Simulation summary

## Au6GaMg2 (P42/mnm)
DFT-r2SCAN results
nearest-neighbour bond length d(Au–Ga): 2.65 Å
nearest-neighbour bond length d(Mg–Au): 2.77 Å

## MgAu3Zn (P21/m)
DFT-r2SCAN results
avg. Bader vol. (Mg): 5.5 Å^3
avg. Bader vol. (Au): 21.8 Å^3
avg. Bader vol. (Zn): 12.5 Å^3

## C9H8O2S (P21)
r²SCAN+rVV10 results
electron effective mass at 6° from the a axis: 1.7 m₀
electron effective mass at 6° from the normal to the ab plane: 7.4 m₀
electron mass parallel to the b-axis: 11 m₀

## C3In3Ti2Zr4 (C2/c)
DFT-r2SCAN results
avg. Bader charge (Zr): 1.60 e
avg. Bader charge (Ti): 1.47 e
avg. Bader charge (In): -0.91 e
avg. Bader charge (C): -2.20 e

## BaDy2CuO5 (Pnma)
DFT-r2SCAN results
splitting between the top valence band and the next same-spin band: 0.00 eV

## WCrFeAl (F-43m)
DFT-r2SCAN results
number of electrons in occupied 5d states per W atom: 4.9
E_F-referenced center of mass of the occupied W 5d partial DOS: -3.04 eV
number of electrons in occupied 3d states per Cr atom: 5.3
E_F-referenced center of mass of the occupied Cr 3d partial DOS: -1.82 eV
number of electrons in occupied 3d states per Fe atom: 6.9
E_F-referenced center of mass of the occupied Fe 3d partial DOS: -2.43 eV

## Al3Gd2Ru (P63/mmc)
DFT-r2SCAN results
ħω_p (intraband, unscreened): 2.74 eV
lowest-energy plasmon: 15.09 eV
solar absorptance of an opaque sample: 45 %
light transmittance τ_v of a 10 nm layer: 21 %
width of the photon-energy range with hyperbolic dispersion: 0.00 eV
interband ε_2 averaged over 800–2500 nm: 32

## Nd3O7Ta (Cmcm)
DFT-HSE06 results
remark: 4f levels left out
calculated min. direct gap: 5.36 eV
calculated E_g (with SOC): 4.98 eV
calculated spin-orbit-corrected direct band-gap energy: 5.22 eV

## AuCu3-type Sn3Yb
DFT-r2SCAN results
abs. cross section per particle volume (small sphere in water, 400–700 nm): 9.2 μm²/μm³
abs. cross section per particle volume (small sphere in water, 700–1350 nm): 1.8 μm²/μm³

## Sc4CPS2 (P2/m)
DFT-r2SCAN results
stiffness coefficient c11: 226 GPa
stiffness coefficient c12: 57.5 GPa
stiffness coefficient c13: 63.0 GPa
stiffness coefficient c22: 228 GPa
stiffness coefficient c23: 63.5 GPa
stiffness coefficient c33: 210 GPa

## RaH2SiP4O14 (P-1)
r²SCAN shifted to the HSE06 gap results
direct absorption onset at α = 1 μm⁻¹: 8.46 eV
calculated absorption edge offset above E_g: 0.78 eV
direct absorption onset at α = 10 μm⁻¹: 9.23 eV
direct-transition absorption coefficient α(589 nm): 0.00 per μm
theoretical maximum power conversion efficiency of a 0.5 μm thick solar cell from direct absorption: 0.0 %

## As2Fe2NSr2 (C2/m)
DFT-r2SCAN results
hole effective mass at 4° from the a* axis: 0.89 m₀
hole effective mass at 4 degrees from the crystallographic c direction: 3.1 m₀
hole effective mass along the b axis: 3.5 m₀